{"formula": "monoclinic Cd3Ga2SnO8", "sg": "Cm", "case": "+1% (100) biaxial strain", "xc": "PBE+D3(BJ)", "mean electron effective mass [m_e]": 0.12}
{"formula": "orthorhombic ZnTeO4", "sg": "Pnma", "xc": "PBE", "mean electron effective mass [m_e]": 0.36}
{"formula": "rhombohedral B4AlNAs4", "sg": "R3m", "xc": "r2SCAN", "mean electron effective mass [m_e]": 0.43}
{"formula": "Al3B5N8", "sg": "Imm2", "xc": "LDA", "mean electron effective mass [m_e]": 0.84}
{"formula": "monoclinic MoSeTe", "sg": "Pm", "xc": "r2SCAN", "mean electron effective mass [m_e]": 0.67}
{"formula": "tetragonal SZO", "sg": "I4/mcm", "case": "uniaxially strained by -3% along [110]", "xc": "PBE", "mean electron effective mass [m_e]": 0.74}
{"formula": "cubic ordered Hg0.5Zn0.5In2O4", "sg": "F-43m", "xc": "PBE", "mean electron effective mass [m_e]": 0.11}
{"formula": "Li3PbGaTe4", "sg": "P-43m", "xc": "PW91", "remark": "doubtful", "mean electron effective mass [m_e]": 0.27}
{"formula": "rhombohedral ordered Ba0.5Sr0.5ZrO3", "sg": "R3m", "xc": "revTPSS", "mean electron effective mass [m_e]": 0.49}
{"formula": "MgSO4", "sg": "Cmcm", "case": "-1% biaxial strain in the (001) plane", "xc": "PBEsol", "mean electron effective mass [m_e]": 0.50}
{"formula": "SnGe2O6", "sg": "C222", "case": "at 4 GPa", "xc": "r2SCAN", "mean electron effective mass [m_e]": 0.42}
{"formula": "orthorhombic TaSbO5", "sg": "Cmcm", "xc": "optB86b-vdW+U", "mean electron effective mass [m_e]": 0.43}
{"formula": "Cu6Hg3As4S12", "sg": "R3", "case": "-3% uniaxial strain along [0001]", "xc": "r2SCAN+D3(BJ)", "mean electron effective mass [m_e]": 0.14}
{"formula": "orthorhombic ordered PbHf0.5Ti0.5O3", "sg": "Pmm2", "xc": "TPSS", "remark": "doubtful", "mean electron effective mass [m_e]": 1.14}
{"formula": "alpha-germanium(IV) nitride", "case": "-2% (0001) biaxial strain", "xc": "PBEsol", "mean electron effective mass [m_e]": 0.27}
{"formula": "tetragonal Y2ScAlO6", "sg": "P4/mmm", "xc": "PW91", "mean electron effective mass [m_e]": 0.50}